DFT results

harmonic transition-state theory on RPBE//rev-vdW-DF2 gives the reaction Rh(C2H4)2(acac)* → Rh(C2H4)(acac)* + C2H4* on Rh(111) precovered with 7.6 CO per nm² (1.57 nm² cell, acac: acetylacetonate) (remark: the barrier may be far too high, as the path may not begin at the reactant's lowest pose; a lower path may have been missed; any barrier to entering the layer is left out; no saddle was found on the path; may be too fast, as any rise to the separated fragments isn't counted) a log10 of the reaction probability per collision from the gas (300 °C, if the layer doesn't block it) of -30.8.

harmonic transition-state theory on r2SCAN+rVV10//rev-vdW-DF2 predicts that Cl loss from Ti(CH3)Cl3* to form Ti(CH3)Cl2* and Cl* on the Si-terminated (111) facet of C54-type TiSi2 already bearing 17.6 Ti adatoms per nm² (surface cell area 1.36 nm²) (remark: the same calculation in rev-vdW-DF2 missed its lab check on clean surfaces' barriers; the program warned about an electronic state; may be too fast, as any rise to the separated fragments isn't counted) has a log10 of the reaction probability per collision from the gas (300 °C) of 0.0.

harmonic transition-state theory on RPBE//rev-vdW-DF2 predicts that the dissociation of adsorbed N2H4 into 2 adsorbed NH2 on Mo(321) with 9.0 preadsorbed CO per nm² (surface cell area 1.11 nm²) (remark: the layer has a lower arrangement that the search missed; counts from the reactant's rearranged layer; the search may have missed a lower arrangement of the layer; any barrier to entering the layer is left out) has a log10 of the reaction probability per collision from the gas (300 °C, if the layer doesn't block it) of 0.0.

harmonic transition-state theory on RPBE//rev-vdW-DF2 gives the reaction Ru(cymene)(tmm)* → Ru(tmm)* + cymene* on Ru(0001) precovered with 5.0 H per nm² (1.59 nm² cell, cymene: p-cymene, tmm: trimethylenemethane) (remark: the search may have missed a lower arrangement of the layer; any barrier to entering the layer is left out; the saddle is mainly another motion than the bond's breaking; may be too fast, as any rise to the separated fragments isn't counted) a log10 of the reaction probability per collision from the gas (300 °C, if the layer doesn't block it) of -22.8.